{"formula": "LaGe2 (lanthanum digermanide)", "sg": "No. 65", "case": "(010) slab", "xc": "DFT-r2SCAN", "remark": "on (010), O next to La, H to Ge and La", "barrier to splitting adsorbed H2O in r2SCAN [eV]": 0.51, "transition-state energy for splitting H2O in r2SCAN [eV]": -0.456}
{"formula": "Mg-Ti-Ga compound MgTi5Ga3", "sg": "No. 193", "case": "(10-10) slab", "xc": "DFT-r2SCAN", "remark": "on the Ti2Ga side of (10−10), nearest to Ti", "barrier to splitting adsorbed H2O in r2SCAN [eV]": 0.22, "transition-state energy for splitting H2O in r2SCAN [eV]": -0.603}
{"formula": "CuPt-ordered GaAlAs2", "sg": "R3m", "case": "(11-20) surface", "xc": "DFT-r2SCAN", "remark": "on (11−20), O next to Al, H to As", "barrier to splitting adsorbed H2O in r2SCAN [eV]": 0.62, "transition-state energy for splitting H2O in r2SCAN [eV]": -0.7, "energy of H2O's fragments side by side in r2SCAN [eV]": -1.42}
{"formula": "lithium zinc germanide (LiZnGe)", "sg": "No. 187", "case": "(0001) slab", "xc": "DFT-r2SCAN", "remark": "on the Li side of (0001), O next to Li, H to Ge and Li", "barrier to splitting adsorbed H2O in r2SCAN [eV]": 0.58, "transition-state energy for splitting H2O in r2SCAN [eV]": -0.016}
{"formula": "palladium gallium phosphide (Pd8Ga2P)", "sg": "No. 12", "case": "(201) slab", "xc": "DFT-r2SCAN", "remark": "on (201), next to Pd", "barrier to splitting adsorbed H2O in r2SCAN [eV]": 1.18, "barrier to splitting gaseous H2O in r2SCAN [eV]": 0.65, "energy of H2O's fragments side by side in r2SCAN [eV]": 0.22, "transition-state energy for splitting H2O in r2SCAN [eV]": 0.655}
{"formula": "CuAu-I InAlAs2", "case": "(112) slab", "xc": "DFT-r2SCAN", "remark": "on (112), O next to Al, H to As", "barrier to splitting adsorbed H2O in r2SCAN [eV]": 0.52, "transition-state energy for splitting H2O in r2SCAN [eV]": -0.69, "energy of H2O's fragments side by side in r2SCAN [eV]": -1.36}
{"formula": "tungsten nickel boride (W3NiB3)", "sg": "No. 63", "case": "(130) slab", "xc": "DFT-r2SCAN", "remark": "on (130), O next to W, H to Ni and W", "barrier to splitting adsorbed H2O in r2SCAN [eV]": 0.67, "energy of H2O's fragments side by side in r2SCAN [eV]": -1.27, "transition-state energy for splitting H2O in r2SCAN [eV]": -0.181}
{"formula": "BaAuAl2Ge", "sg": "I4mm", "case": "(001) surface", "xc": "DFT-r2SCAN", "remark": "on the first side of (001), O next to Ba, H to Au and Ba", "barrier to splitting adsorbed H2O in r2SCAN [eV]": 0.52, "transition-state energy for splitting H2O in r2SCAN [eV]": -0.306}
{"formula": "thulium iridium antimonide (Tm5IrSb2)", "sg": "No. 55", "case": "(100) slab", "xc": "DFT-r2SCAN", "remark": "on (100), O next to Tm, H to Ir and Tm", "barrier to splitting adsorbed H2O in r2SCAN [eV]": 0.25, "energy of H2O's fragments side by side in r2SCAN [eV]": -3.13, "transition-state energy for splitting H2O in r2SCAN [eV]": -0.738}
{"formula": "MAX-phase Zr2InN", "case": "(10-10) slab", "xc": "DFT-r2SCAN", "remark": "on (10−10), O next to Zr, H to In and Zr", "barrier to splitting adsorbed H2O in r2SCAN [eV]": 0.41, "transition-state energy for splitting H2O in r2SCAN [eV]": -0.432}
{"formula": "Ti2AlC MAX phase", "sg": "No. 194", "case": "(0001) slab", "xc": "DFT-r2SCAN", "remark": "on the Al side of (0001), nearest to Al", "barrier to splitting adsorbed H2O in r2SCAN [eV]": 0.49, "transition-state energy for splitting H2O in r2SCAN [eV]": -0.071}
{"formula": "Ga3TeS3", "sg": "No. 217", "case": "(100) slab", "xc": "DFT-r2SCAN", "remark": "on the GaS2 side of (100), O next to Ga, H to S", "barrier to splitting adsorbed H2O in r2SCAN [eV]": 0.88, "barrier to splitting gaseous H2O in r2SCAN [eV]": 0.14, "energy of H2O's fragments side by side in r2SCAN [eV]": -0.47, "transition-state energy for splitting H2O in r2SCAN [eV]": 0.143}
{"formula": "Cr4Re", "sg": "I4/m", "case": "(310) surface", "xc": "DFT-r2SCAN", "remark": "on (310), next to Cr", "barrier to splitting adsorbed H2O in r2SCAN [eV]": 0.32, "energy of H2O's fragments side by side in r2SCAN [eV]": -2.69, "transition-state energy for splitting H2O in r2SCAN [eV]": -0.437}
{"formula": "Ta-Nb-Ir compound Ta2NbIr", "sg": "No. 225", "case": "(110) slab", "xc": "DFT-r2SCAN", "remark": "on (110), O next to Nb and Ta, H to Ir and Ta", "barrier to splitting adsorbed H2O in r2SCAN [eV]": 0.21, "energy of H2O's fragments side by side in r2SCAN [eV]": -2.51, "transition-state energy for splitting H2O in r2SCAN [eV]": -0.617}
{"formula": "zirconium antimonide (Zr3Sb)", "sg": "No. 82", "case": "(110) slab", "xc": "DFT-r2SCAN", "remark": "on (110), next to Zr", "barrier to splitting adsorbed H2O in r2SCAN [eV]": 0.14, "energy of H2O's fragments side by side in r2SCAN [eV]": -3.62, "transition-state energy for splitting H2O in r2SCAN [eV]": -0.824}
{"formula": "zirconium aluminum nitride (Zr4AlN2)", "sg": "No. 63", "case": "(130) slab", "xc": "DFT-r2SCAN", "remark": "on (130), next to Zr", "barrier to splitting adsorbed H2O in r2SCAN [eV]": 0.30, "energy of H2O's fragments side by side in r2SCAN [eV]": -2.86, "transition-state energy for splitting H2O in r2SCAN [eV]": -0.597}
{"formula": "Ta-Ru compound Ta4Ru", "sg": "No. 166", "case": "(11-20) slab", "xc": "DFT-r2SCAN", "remark": "on (11−20), O next to Ta, H to Ru and Ta", "barrier to splitting adsorbed H2O in r2SCAN [eV]": 0.25, "transition-state energy for splitting H2O in r2SCAN [eV]": -0.529}
{"formula": "titanium cobalt silicide (TiCoSi)", "sg": "No. 62", "case": "(101) slab", "xc": "DFT-r2SCAN", "remark": "on (101), O next to Ti, H to Co and Ti", "barrier to splitting adsorbed H2O in r2SCAN [eV]": 0.17, "transition-state energy for splitting H2O in r2SCAN [eV]": -0.901}
{"formula": "osbornite (titanium mononitride)", "case": "(100) slab", "xc": "DFT-r2SCAN", "remark": "on (100), O next to Ti, H to N and Ti", "barrier to splitting adsorbed H2O in r2SCAN [eV]": 0.39, "transition-state energy for splitting H2O in r2SCAN [eV]": -0.17}
{"formula": "VWAsP", "sg": "Pmn21", "case": "(011) surface", "xc": "DFT-r2SCAN", "remark": "on the P side of (011), O next to V, H to P and V", "barrier to splitting adsorbed H2O in r2SCAN [eV]": 0.34, "transition-state energy for splitting H2O in r2SCAN [eV]": -0.675}
{"formula": "Zr-Co-Ni compound Zr5Co4Ni", "sg": "No. 123", "case": "(001) slab", "xc": "DFT-r2SCAN", "remark": "on the Zr side of (001), nearest to Zr", "barrier to splitting adsorbed H2O in r2SCAN [eV]": 0.20, "transition-state energy for splitting H2O in r2SCAN [eV]": -0.661}
{"formula": "Ca-Au-Ga compound Ca3Au4Ga4", "sg": "No. 71", "case": "(011) slab", "xc": "DFT-r2SCAN", "remark": "on (011), O next to Ca, H to Au and Ca", "barrier to splitting adsorbed H2O in r2SCAN [eV]": 0.48, "transition-state energy for splitting H2O in r2SCAN [eV]": -0.504}
{"formula": "lithium copper silicide (Li5Cu2Si2)", "sg": "No. 164", "case": "(0001) slab", "xc": "DFT-r2SCAN", "remark": "on (0001), O next to Li, H to Li and Si", "barrier to splitting adsorbed H2O in r2SCAN [eV]": 0.68, "barrier to splitting gaseous H2O in r2SCAN [eV]": 0.12, "transition-state energy for splitting H2O in r2SCAN [eV]": 0.12}
{"formula": "lanthanum nickel silicide (LaNi2Si2)", "sg": "No. 139", "case": "(112) slab", "xc": "DFT-r2SCAN", "remark": "on (112), O next to La, H to La and Si", "barrier to splitting adsorbed H2O in r2SCAN [eV]": 0.53, "transition-state energy for splitting H2O in r2SCAN [eV]": -0.35}
{"formula": "Sc3PTe3", "sg": "No. 11", "case": "(001) slab", "xc": "DFT-r2SCAN", "remark": "on (001), O next to Sc, H to Sc and Te", "barrier to splitting adsorbed H2O in r2SCAN [eV]": 1.05, "barrier to splitting gaseous H2O in r2SCAN [eV]": 0.20, "energy of H2O's fragments side by side in r2SCAN [eV]": 0.00, "transition-state energy for splitting H2O in r2SCAN [eV]": 0.195}
{"formula": "Dy3Cu6Sn5", "sg": "Immm", "case": "(011) surface", "xc": "DFT-r2SCAN", "remark": "on the DyCuSn side of (011), O next to Dy, H to Cu and Dy", "barrier to splitting adsorbed H2O in r2SCAN [eV]": 0.57, "energy of H2O's fragments side by side in r2SCAN [eV]": -1.56, "transition-state energy for splitting H2O in r2SCAN [eV]": -0.409}
{"formula": "barium gallium germanide (BaGaGe)", "sg": "No. 194", "case": "(10-14) slab", "xc": "DFT-r2SCAN", "remark": "on (10−14), O next to Ba, H to Ba and Ge", "barrier to splitting adsorbed H2O in r2SCAN [eV]": 0.22, "transition-state energy for splitting H2O in r2SCAN [eV]": -0.576}
{"formula": "B2 GdCd", "case": "(110) slab", "xc": "DFT-r2SCAN", "remark": "on (110), nearest to Cd and Gd", "barrier to splitting adsorbed H2O in r2SCAN [eV]": 0.39, "energy of H2O's fragments side by side in r2SCAN [eV]": -2.20, "transition-state energy for splitting H2O in r2SCAN [eV]": -0.424}
{"formula": "hafnium tantalum carbide (Hf2Ta2C3)", "sg": "No. 166", "case": "(10-17) slab", "xc": "DFT-r2SCAN", "remark": "on (10−17), next to Ta", "barrier to splitting adsorbed H2O in r2SCAN [eV]": 0.20, "transition-state energy for splitting H2O in r2SCAN [eV]": -0.606, "energy of H2O's fragments side by side in r2SCAN [eV]": -2.50}
{"formula": "Mn-Co compound MnCo4", "sg": "No. 87", "case": "(121) slab", "xc": "DFT-r2SCAN", "remark": "on (121), O next to Co and Mn, H to Co", "barrier to splitting adsorbed H2O in r2SCAN [eV]": 0.75, "barrier to splitting gaseous H2O in r2SCAN [eV]": 0.08, "energy of H2O's fragments side by side in r2SCAN [eV]": -1.43, "transition-state energy for splitting H2O in r2SCAN [eV]": 0.082}
{"formula": "Mg2Hg7", "sg": "P-3m1", "case": "(10-11) surface", "xc": "DFT-r2SCAN", "remark": "on (10−11), O next to Mg, H to Hg", "barrier to splitting adsorbed H2O in r2SCAN [eV]": 0.61, "energy of H2O's fragments side by side in r2SCAN [eV]": -0.93, "transition-state energy for splitting H2O in r2SCAN [eV]": -0.103}
{"formula": "stannite Cu2HgSiTe4", "case": "(102) slab", "xc": "DFT-r2SCAN", "remark": "on (102), O next to Si, H to Te", "barrier to splitting adsorbed H2O in r2SCAN [eV]": 0.59, "transition-state energy for splitting H2O in r2SCAN [eV]": -0.16, "energy of H2O's fragments side by side in r2SCAN [eV]": -0.99}